formula & case & functional & remark & result \\
\hline
hydroxylated (-111) surface of monoclinic HfO2 with 2.3 terminal and 2.3 bridging OH groups per nm² & C atom (bonded to N and 3 C; one of 2 alike) of intact adsorbed W(NtBu)2(NMe2)2, adsorption density 0.57 nm⁻² & PBEsol ΔSCF on r²SCAN+rVV10 geometries & its lab check passed, but had no case like this; at best metastable, as a reacted form is lower & C 1s core-level binding energy (CLBE, from the surface's pre-adsorption vacuum level, aligned to one measured peak) 291.18 eV \\
hydroxylated α-Al2O3(0001) slab carrying 15.3 bridging OH groups per square nanometer of surface & C atom (in a molecule with no bond to the surface; bonded to H, 2 C and Pt; one of 4 alike) of intact adsorbed Pt(MeCp)Me3, adsorption density 0.73 nm⁻² & r²SCAN ΔSCF on r²SCAN+rVV10 geometries & its lab check passed, but had no case like this & C 1s core-level binding energy (CLBE, from the surface's pre-adsorption vacuum level, aligned to one measured peak) 289.29 eV \\
clean (110) face of TiO2 in the rutile structure & C atom (in C5HF6O2; bonded to 3 F and C; one of 2 alike) of reacted hexafluoroacetylacetone (enol) (split into C5HF6O2 (on Ti) and H (on O)), adsorption density 0.87 nm⁻² & r²SCAN ΔSCF on r²SCAN+rVV10 geometries & its lab check passed, but had no case like this; other products may be lower & C 1s core-level binding energy (CLBE, from the surface's pre-adsorption vacuum level, aligned to one measured peak) 297.88 eV \\
amorphous SiO2 surface at a coverage of 4.1 OH per nm² & C atom (in C3H9OSi; bonded to 3 H and Si) of the adsorbed product of the step O-H* + SiHMe(OEt)2 → O-SiHMe(OEt)* + EtOH, adsorption density 0.69 nm⁻² & PBEsol ΔSCF on r²SCAN+rVV10 geometries & its lab check passed, but had no case like this; one small patch, and a learned potential made the glass; the surface is metastable, as it has a lower form; the product may have lower forms & C 1s core-level binding energy (CLBE, from the surface's pre-adsorption vacuum level, aligned to one measured peak) 290.00 eV \\
hydroxylated (-111) surface of monoclinic ZrO2 with 4.5 bridging OH groups per nm² & C atom (bonded to 3 H and N; the lower in binding energy of 2 such) of intact adsorbed 1,3-dimethylimidazol-2-ylidene, adsorption density 0.75 nm⁻² & HSE06 ΔSCF on r²SCAN+rVV10 geometries & its lab check passed, but had no case like this; a bond of the surface opens & C 1s core-level binding energy (CLBE, from the surface's pre-adsorption vacuum level, aligned to one measured peak) 290.94 eV \\
clean Ge(100)-p(2×2) surface with asymmetric dimers & C atom (in C4H10Al; bonded to 3 H and C; one of 2 alike) of reacted AlEt3 (split into C4H10Al (on Ge) and C2H5 (on Ge)), adsorption density 0.78 nm⁻² & HSE06 ΔSCF on r²SCAN+rVV10 geometries & its lab check passed, but had no case like this; other products may be lower & C 1s core-level binding energy (CLBE, from the surface's pre-adsorption vacuum level, aligned to one measured peak) 289.34 eV \\
clean β-Si3N4(0001) surface & C atom (in C8H12Pt; bonded to 2 H and C, and to Si of the surface) of reacted Pt(MeCp)Me3 (split into C9H15Pt (on N and Si) and H (on N)), adsorption density 0.67 nm⁻² & HSE06 ΔSCF on r²SCAN+rVV10 geometries & its lab check passed, but had no case like this; the surface is metastable, as it has a lower form; other products may be lower & C 1s core-level binding energy (CLBE, from the surface's pre-adsorption vacuum level, aligned to one measured peak) 290.32 eV \\
Ru(0001), with a full layer of H in fcc hollows & C atom (in a molecule with no bond to the surface; bonded to 3 H and Si; one of 3 alike) of intact adsorbed SiMe3(NEt2), coverage 0.99 per nm² & r²SCAN ΔSCF on r²SCAN+rVV10 geometries & its lab check passed, but had no case like this; at best metastable, as a reacted form is lower; the hole is probably overscreened in this small cell; a charge-transfer final state, so the main line may lie higher & C 1s core-level binding energy relative to EF (calibrated against one experimental peak) 284.45 eV \\
Si(100)-(2×1) with every dimer capped by one OH and one H, the OH groups aligned on one side of the row & C atom (in a molecule with no bond to the surface; bonded to 2 H, C and S) of intact adsorbed HexSH, adsorption density 0.85 nm⁻² & HSE06 ΔSCF on r²SCAN+rVV10 geometries & its lab check passed, but had no case like this; the surface is metastable, as it has a lower form & C 1s core-level binding energy (CLBE, from the surface's pre-adsorption vacuum level, aligned to one measured peak) 290.20 eV \\